Relaxed structures from a DFT study of these cases:
- interstitial I in NiSi (Pnma)
- a neutral Ni vacancy in NiSi (Pnma)
- I trapped at a vacancy of Ni in NiSi (Pnma)
- a neutral Si vacancy in NiSi (Pnma)
- I trapped at a vacancy of Si in NiSi (Pnma)
- I migration by the interstitial mechanism in NiSi (Pnma); at rest I takes a site of Si and pushes that atom out

They can include metastable forms, forms that only their symmetry keeps from distorting, and reference structures, such as a clean host or a free molecule. Many lattices were held, and may come from another functional. Learned potentials proposed many of the starting structures, and made any amorphous part.

A supercell (1 I, 48 Ni and 47 Si atoms), relaxed in r2SCAN:
96
Lattice="0 0 -11.1441 0 -10.0322 -5.572 -10.2128 0 -5.572" pbc="T T T"
Ni -10.164 -9.191 -21.213
Si -9.294 -9.186 -19.028
Si -9.302 -5.844 -19.048
Ni -7.7 -7.514 -18.45
Ni -5.152 -7.523 -17.76
Si -6.739 -9.191 -17.2
Si -6.734 -5.868 -17.164
Si -1.665 -9.176 -17.091
Si -8.551 -7.498 -16.258
Si -3.471 -7.522 -16.239
Si -8.571 -4.187 -16.244
Si -8.553 -0.839 -16.214
Ni -5.079 -9.186 -15.653
Ni -10.112 -9.082 -15.727
Ni -5.065 -5.859 -15.659
Ni -10.165 -5.847 -15.67
Ni -10.164 -2.519 -15.639
Ni -7.619 -9.208 -14.999
Ni -7.61 -5.842 -14.977
Ni -2.519 -5.843 -14.986
Ni -7.618 -2.52 -14.98
Ni -2.517 -9.171 -14.934
Si -6.024 -7.518 -14.399
Si -0.909 -7.507 -14.394
Si -6.017 -4.179 -14.394
Si -6.021 -0.833 -14.396
Si -9.301 -5.864 -13.473
Si -4.194 -5.836 -13.468
Si -9.293 -2.52 -13.454
Si -4.221 -2.528 -13.457
Si -4.208 -9.185 -13.45
Si -9.175 -9.125 -13.387
Ni -7.675 -7.475 -12.866
Ni -2.601 -7.49 -12.901
Ni -7.702 -4.192 -12.879
Ni -2.595 -4.165 -12.866
Ni -7.698 -0.837 -12.897
Ni -2.68 -0.844 -12.68
Ni -5.165 -7.505 -12.207
Ni -0.032 -7.492 -12.212
Ni -5.152 -4.186 -12.187
Ni -0.044 -4.169 -12.186
Ni -5.156 -0.838 -12.193
Si -1.633 -9.152 -11.67
Si -6.753 -9.181 -11.613
Si -6.742 -5.835 -11.59
Si -1.637 -5.839 -11.61
Si -6.741 -2.512 -11.629
Si -1.659 -2.533 -11.519
Si -8.572 -7.52 -10.672
Si -3.489 -7.468 -10.734
Si -8.553 -4.207 -10.689
Si -3.472 -4.186 -10.664
Si -8.544 -0.837 -10.73
Si -3.511 -0.836 -10.567
Ni -10.114 -2.62 -10.155
Ni -5.073 -9.204 -10.094
Ni -10.168 -5.86 -10.099
Ni -5.068 -5.85 -10.087
Ni -5.079 -2.522 -10.083
Ni -2.582 -9.06 -9.482
Ni -7.618 -9.182 -9.408
Ni -7.611 -5.857 -9.404
Ni -2.521 -5.859 -9.412
Ni -7.619 -2.497 -9.428
Ni -2.517 -2.528 -9.362
Si -6.017 -7.523 -8.821
Si -0.905 -7.486 -8.812
Si -6.021 -4.184 -8.825
Si -0.911 -4.197 -8.821
Si -6.02 -0.836 -8.827
Si -0.913 -0.835 -8.822
Si -4.22 -9.188 -7.886
Si -4.197 -5.874 -7.895
Si -4.21 -2.518 -7.877
Si -9.181 -2.588 -7.82
Ni -2.596 -7.546 -7.295
Ni -7.674 -4.234 -7.294
Ni -2.603 -4.213 -7.327
Ni -7.702 -0.842 -7.299
Ni -2.593 -0.837 -7.301
Ni -0.046 -7.538 -6.615
Ni -5.164 -4.196 -6.633
Ni -0.035 -4.209 -6.64
Ni -10.205 -0.835 -6.559
Ni -5.173 -0.83 -6.639
Ni -0.039 -0.834 -6.637
Si -1.637 -2.549 -6.096
Si -1.638 -5.865 -6.042
Si -6.748 -2.523 -6.04
Si -3.489 -4.238 -5.162
Si -3.503 -0.838 -5.138
Ni -5.075 -2.502 -4.519
Ni -2.583 -2.643 -3.906
I -1.016 -0.833 -3.271
Si -0.904 -4.213 -3.24
